Simulation summary

* Ir1 V3 in Fm$\bar{3}$m, (110) slab, 10.5 Å thick layer: r²SCAN WF 4.81 eV
* B1 Co1 Ni2 in Cmcm, (110) slab, 7.8 Å thick layer: PBEsol WF 4.90 eV
* AuInSn in Cm: LDA density of electronic states g(E) within roughly 0.4 eV on either side of the Fermi level 0.368 states/eV per atom
* H1 Ho1 O1 in F$\bar{4}$3m: PBEsol V/N 11.8 Å3/atom
* CaPdAgSi2 in I-4m2: LDA (remark: doubtful: it includes the strain energy of another functional's geometry) E$_{form}$ -0.59 eV per atom
* Ir1 O8 V2 W1 in Imm2: EV93 net magnetic moment μ 0.21 μB/atom
* Ca4 Ir1 in Pm$\bar{3}$m, Co substituting for Ir, on 1 of 8 sublattice sites: r²SCAN substitution energy 2.11 eV
* Ba2 Ga4 In3 Sn1 in C222, Zn substituting for Ga (site 2 of 3), on 1 of 12 sublattice sites: PBEsol density of electronic states g(E) within roughly 0.4 eV on either side of the Fermi level 0.314 states/eV per atom
* B2 Ba1 Hf1 O6 in R$\bar{3}$: r²SCAN length of lattice vector a 5.161 Å, c lattice constant 16.82 Å
* Ba1 Co2 S3 in Cmcm: HSE06 density of electronic states g(E) within roughly 0.4 eV on either side of the Fermi level 0.031 states/eV per atom, near-E$_F$ spin polarization -50.38 %, max. atomic spin moment m$_s$ 2.415 Bohr magnetons
* As1 La2 Te1 in R3m: optB88-vdW density of electronic states g(E) within roughly 0.4 eV on either side of the Fermi level 0.539 states/eV per atom
* As4 Ga1 In3 in P$\bar{4}$m2, neutral As vacancy defect (site 4 of 5), 32 atoms per supercell, pure elements as reference: PBEsol ΔE$_f$ 2.03 eV